Simulation summary

Crystal	System	Theory	Remark	Result
unpassivated (111)-oriented CoSi₂ with a terminal Si-Co-Si trilayer	reaction HfCl4 → HfCl3* + Cl* at a full inhibitor layer of (dimethylamino)trimethylsilane (bound by SiMe3(NMe2) → SiC5H14N* + H*; 2.7 per nm²), less one molecule per cell,, 1.10 nm² supercell, gas pressure 10 Pa	transition-state theory on r2SCAN+rVV10	not checked against measurements; from a constrained structure, not a true saddle; the product can fall back, so it assumes a further step that takes 1 s; the top may be a constrained point on the way into the layer; with estimated vibrations	log10 of the net turnover frequency in s⁻¹ at 150 °C, neglecting competing reactions -0.7; log10 of the net turnover frequency in s⁻¹ at 250 °C, neglecting competing reactions -3.0; log10 of the net turnover frequency in s⁻¹ at 350 °C, neglecting competing reactions -4.6
a-HfO₂ with a surface OH coverage of 6.7 per nm²	reaction O-H* + Mo(NMe2)4 → O-Mo(NMe2)3* + HNMe2 (Mo(NMe2)4 = tetrakis(dimethylamido)molybdenum), 1.19 nm² supercell, gas pressure 10 Pa	transition-state theory on r2SCAN+rVV10	this method missed its lab check on sticking probabilities; a spin crossing wasn't calculated; a structure isn't fully relaxed; its electronic state is in doubt; one patch of a glass that a learned potential made; the path was followed in a higher electronic state	log10 of the net turnover frequency in s⁻¹ at 150 °C, neglecting competing reactions 4.2; log10 of the net turnover frequency in s⁻¹ at 250 °C, neglecting competing reactions 4.1; log10 of the net turnover frequency in s⁻¹ at 350 °C, neglecting competing reactions 3.9; log10 of the net turnover frequency in s⁻¹ at 450 °C, neglecting competing reactions 2.9
Si(100)-(2×1) with one Si–NH₂ and one Si–H per dimer and all Si–NH₂ sites along the same edge of the row	reaction N-H* + HfCp(NMe2)3 → N-Hf(C5H5)(NMe2)2* + HNMe2 (HfCp(NMe2)3 = (cyclopentadienyl)tris(dimethylamido)hafnium), 1.18 nm² supercell, gas pressure 10 Pa	transition-state theory on r2SCAN+rVV10	this method missed its lab check on sticking probabilities	log10 of the net turnover frequency in s⁻¹ at 150 °C, neglecting competing reactions -2.1; log10 of the net turnover frequency in s⁻¹ at 250 °C, neglecting competing reactions -2.7; log10 of the net turnover frequency in s⁻¹ at 350 °C, neglecting competing reactions -3.1; log10 of the net turnover frequency in s⁻¹ at 450 °C, neglecting competing reactions -3.3
bare (110) face of tungsten	reaction MoO2(acac)2 → MoO(acac)2* + O* (MoO2(acac)2 = bis(acetylacetonato)dioxomolybdenum) at a full inhibitor layer of aniline (bound by aniline → C6H6N* + ½ H2; 2.7 per nm²), 1.48 nm² supercell, gas pressure 10 Pa	transition-state theory on rev-vdW-DF2//r2SCAN+rVV10	not checked against measurements; a higher saddle may lie on the way; from a constrained structure, not a true saddle; the product can fall back, so it assumes a further step that takes 1 s; with estimated vibrations	log10 of the net turnover frequency in s⁻¹ at 150 °C, neglecting competing reactions -1.6; log10 of the net turnover frequency in s⁻¹ at 250 °C, neglecting competing reactions -1.4; log10 of the net turnover frequency in s⁻¹ at 350 °C, neglecting competing reactions -1.3
bare (111) face of copper	reaction CoCp(CO)2 → Co(CO)2* + C5H5* (CoCp(CO)2 = dicarbonyl(cyclopentadienyl)cobalt) at a full inhibitor layer of butanethiol (bound by BuSH → C4H9S* + ½ H2; 6.1 per nm²), 1.48 nm² supercell, gas pressure 10 Pa	transition-state theory on optB88-vdW//r2SCAN+rVV10	not checked against measurements; a structure isn't fully relaxed; from a constrained structure, not a true saddle; the final products' energy is unknown; the inhibitors move aside, over an unknown barrier; with estimated vibrations	log10 of the net turnover frequency in s⁻¹ at 150 °C, neglecting competing reactions -74.4; log10 of the net turnover frequency in s⁻¹ at 250 °C, neglecting competing reactions -60.3; log10 of the net turnover frequency in s⁻¹ at 350 °C, neglecting competing reactions -50.7
H-terminated Ge(100)-(2×1), one H per surface dimer atom	reaction Ge-H* + AsH3 → Ge-AsH2* + H2, 1.28 nm² supercell, gas pressure 10 Pa	transition-state theory on rev-vdW-DF2//r2SCAN+rVV10	this method missed its lab check on sticking probabilities; a lower path may exist	log10 of the net turnover frequency in s⁻¹ at 150 °C, neglecting competing reactions -15.3; log10 of the net turnover frequency in s⁻¹ at 250 °C, neglecting competing reactions -12.0; log10 of the net turnover frequency in s⁻¹ at 350 °C, neglecting competing reactions -9.7; log10 of the net turnover frequency in s⁻¹ at 450 °C, neglecting competing reactions -8.1
bare TiN(100)	reaction Mo(CO)6 → Mo(CO)5* + CO* at a full inhibitor layer of trichloro(propyl)silane (bound by Si(nPr)Cl3 → SiC3H7Cl2* + Cl*; 1.7 per nm²), less one molecule per cell,, 1.78 nm² cell, gas at 10 Pa	transition-state theory on rev-vdW-DF2//r2SCAN+rVV10	not checked against measurements; its electronic state is in doubt; the product can fall back, so it assumes a further step that takes 1 s; with estimated vibrations	log10 of the net turnover frequency in s⁻¹ at 150 °C, neglecting competing reactions -11.6; log10 of the net turnover frequency in s⁻¹ at 250 °C, neglecting competing reactions -12.4; log10 of the net turnover frequency in s⁻¹ at 350 °C, neglecting competing reactions -13.0
a-SiO₂ with a surface OH coverage of 4.1 per nm²	reaction O-[C3H9Si]* + Mn(iPr-amd)2 → O-Mn(iPr-amd)* + [C3H9Si]iPr-amd (Mn(iPr-amd)2 = bis(N,N'-diisopropylacetamidinato)manganese) at a full inhibitor layer of (dimethylamino)trimethylsilane (bound by SiMe3(NMe2) + H* → SiC3H9* + C2H7N; 2.8 per nm²), 1.45 nm² supercell, gas pressure 10 Pa	transition-state theory on ωB97M-V//r2SCAN+rVV10	not checked against measurements; a higher saddle may lie on the way; an unconfirmed saddle; one patch of a glass that a learned potential made; the slab has a lower form; with estimated vibrations	log10 of the net turnover frequency in s⁻¹ at 150 °C, neglecting competing reactions -33.1; log10 of the net turnover frequency in s⁻¹ at 250 °C, neglecting competing reactions -28.1; log10 of the net turnover frequency in s⁻¹ at 350 °C, neglecting competing reactions -24.7
wurtzite CoO(0001) with 5.7 bridging OH per nm² (a model of native cobalt oxide)	reaction O-H* + HfCl4 → O-HfCl3* + HCl at a full inhibitor layer of 3-hexyne (bound by hexyne + H* → C6H11*; 2.8 per nm²), less one molecule per cell,, 1.40 nm² supercell, gas pressure 10 Pa	transition-state theory on optB88-vdW//r2SCAN+rVV10	not checked against measurements; from a constrained structure, not a true saddle; the products lie above the transition state; this method nearly closes the oxide's gap; with estimated vibrations	log10 of the net turnover frequency in s⁻¹ at 150 °C, neglecting competing reactions 1.1; log10 of the net turnover frequency in s⁻¹ at 250 °C, neglecting competing reactions 3.3; log10 of the net turnover frequency in s⁻¹ at 350 °C, neglecting competing reactions 4.0
amorphous MoO3 with 4.1 OH per nm² (a model of molybdenum's native oxide), carrying the product of Ru(dmbd)(CO)3 → Ru(dmbd)(CO)2* + CO	reaction Ru(dmbd)(CO)2* + H2 → Ru(dmbd)(CO)2(H2) (which leaves the surface), 1.46 nm² cell, gas at 10 Pa	transition-state theory on rev-vdW-DF2//r2SCAN+rVV10	not checked against measurements; a lower path may exist; a spin crossing wasn't calculated; a structure isn't fully relaxed; its electronic state is in doubt; no saddle was found; one patch of a glass that a learned potential made; the precursor's own reaction is doubtful	log10 of the net turnover frequency in s⁻¹ at 150 °C, neglecting competing reactions -6.9; log10 of the net turnover frequency in s⁻¹ at 250 °C, neglecting competing reactions -4.1; log10 of the net turnover frequency in s⁻¹ at 350 °C, neglecting competing reactions -2.3; log10 of the net turnover frequency in s⁻¹ at 450 °C, neglecting competing reactions -1.0
amorphous Al2O3 with 7.2 OH per nm²	reaction O-H* + ZnEt2 → O-ZnEt* + C2H6 (ZnEt2 = diethylzinc) at a full inhibitor layer of aniline (bound by aniline + OH* → C6H6N* + H2O; 4.5 per nm²), less one molecule per cell,, 1.11 nm² cell, gas at 10 Pa	transition-state theory on HSE06-D3(BJ)//r2SCAN+rVV10	not checked against measurements; crowded by its periodic images; one patch of a glass that a learned potential made; the slab has a lower form; with estimated vibrations	log10 of the net turnover frequency in s⁻¹ at 150 °C, neglecting competing reactions -5.2; log10 of the net turnover frequency in s⁻¹ at 250 °C, neglecting competing reactions -4.6; log10 of the net turnover frequency in s⁻¹ at 350 °C, neglecting competing reactions -4.2
O-precovered Ru(0001) (θ = 0.25 ML, hcp hollows, 2×2 structure)	reaction Hf(OtBu)4 → C16H35HfO4* + H* (by C-H scission, on the surface's metal atoms; Hf(OtBu)4 = tetrakis(tert-butoxo)hafnium), 1.76 nm² supercell, gas pressure 10 Pa	transition-state theory on rev-vdW-DF2//r2SCAN+rVV10	this method missed its lab check on sticking probabilities; assumes that the H is carried off; includes a rearrangement of the surface; other bonds change too; with estimated vibrations	log10 of the net turnover frequency in s⁻¹ at 150 °C, neglecting competing reactions 4.1; log10 of the net turnover frequency in s⁻¹ at 250 °C, neglecting competing reactions 3.1; log10 of the net turnover frequency in s⁻¹ at 350 °C, neglecting competing reactions 1.5; log10 of the net turnover frequency in s⁻¹ at 450 °C, neglecting competing reactions 0.3